DFT results

1. bare monoclinic HfO2(001), C atom (in C5H7O2; bonded to O and 2 C; one of 2 alike) of reacted acetylacetone (enol) (split into C5H7O2 (on Hf) and H (on O)), coverage 0.95 per nm²: HSE06 ΔSCF on r²SCAN+rVV10 geometries (remark: not checked against measurements; the surface is metastable, as it has a lower form; other products may be lower; less sure, as electrons probably drifted into a level that the hole pulls down) core-level C 1s binding-energy shift (relative to C bonded to O and 2 C in gaseous Hacac, C-O 1.25 Å, C-C 1.43 to 1.50 Å) 0.35 eV
2. P on Ta's site in amorphous Ru50Ta50, mean over sites: RPBE on r²SCAN geometries (remark: not checked against measurements; a learned potential made the glass; only 2 sites gave a value; sites were chosen for an easy hop of the host's atom) barrier to hop into a neighbouring Ta vacancy 0.40 eV
3. Ge(111):H with one H on every top-layer Ge atom, plus 1.6 adsorbed H per nm², removal of one surface atom as GeH2(g), 1.25 nm² cell: RPBE//r²SCAN+rVV10 (remark: not checked against measurements; a rebuilt layer, which a real surface needn't reach; an upper bound) removal energy (at the easiest site found, with any ligands taken from the surface) 2.51 eV
4. hexagonal La2O3 (P-3m1), vacancy of O next to interstitial H, charge -3, spin 1, on the O site with 4 La at a mean 2.39 Å, about C3v symmetry, nucleus: La with 1 H at 2.29 Å and 6 O at 2.39 to 3.01 Å, with the most spin, mean of 3 alike: DFT-HSE06 (remark: not fully relaxed) net spin on the atom (in its Voronoi cell) 0.218 electrons, net s spin on the atom (in its PAW sphere) 0.003 electrons, net p spin on the atom (in its PAW sphere) 0.011 electrons, net d spin on the atom (in its PAW sphere) 0.078 electrons, net f spin on the atom (in its PAW sphere) 0.010 electrons